- O8PbRb2Se2 (10-11) (space group R-3m), terminated by a half layer of Pb over Rb, from the bulk band edges: DFT (r2SCAN) EA 1.6 eV
- cubic Lu2O3 (110), terminated by Lu4O6 over O, from the bulk band edges: DFT (r2SCAN) EA 0.9 eV; vs expt.: Lu2O3 (Ia-3): electron affinity 2 eV
- MgNi2O4 (101) (space group I4_1/a), terminated by 2 O over 3 Ni, from the bulk band edges: DFT (r2SCAN) EA 6.7 eV
- AgAsRb2S4 (001) (space group P-1), terminated by S over Rb, from the bulk band edges: r2SCAN+rVV10 EA 2.7 eV
- As4Ba5 (100) (space group Cmce), terminated by As over 2 Ba, from the bulk band edges: r2SCAN+rVV10 EA 3.4 eV
- NiO6Sr2W (101) (space group I4/m), terminated by a half layer of Ni over O, from the bulk band edges: hybrid DFT (HSE06) EA 1.2 eV
- CaFe2O4-type BaLa2O4 (100), terminated by a half layer of Ba over O, from the bulk band edges: DFT (r2SCAN) EA 0.0 eV
- Al4O15Sr6Y2 (100) (space group C2), terminated by O over SrYO and Al, from the bulk band edges: DFT (r2SCAN) EA -0.1 eV
- HfTi2Ni4Sb4 (space group I-42m), (001) surface, ending in 2 Ni over Sb, from the bulk band edges: DFT (r2SCAN) EA 3.7 eV
- As2Fe (101) (space group Pnnm), terminated by As over Fe, from the bulk band edges: DFT (r2SCAN) EA 4.5 eV
- Zn2SeS (space group P3m1), (01-12) surface, ending in half a plane of Zn over S, from the bulk band edges: hybrid DFT (HSE06) EA 3.7 eV
- Be2GeN4Si (102) (space group I-4), terminated by Be2GeN4Si over Be2GeN4Si, from the bulk band edges: DFT (r2SCAN) EA 2.8 eV